Simulation summary

[r2SCAN meta-GGA] Mg3Hg4S5Se2 [R3m]: formation energy = -0.79 eV/atom